Pb2ZrSnO6 (Pmm2), +0.5% biaxial strain in the (001) plane | PET-OMAD-S (machine-learned potential) | energy relative to the unstrained cell: 0.521 meV/atom | mean in-plane stress, positive in tension: 1.187 GPa
orthorhombic TaNbTi2Si4 (Pmmm, #47), pressure: 2.5 GPa | DFT (PBEsol) | volume: 14.7 Å³ per atom
tetragonal SrTi2HfO6 (P4/mmm, #123) | SevenNet-l3i5 (machine-learned potential) | energy of formation: -2.71 eV per atom
ZrSi7C8 (P3m1) | GFN1-xTB (tight binding) | volume: 12.0 Å³ per atom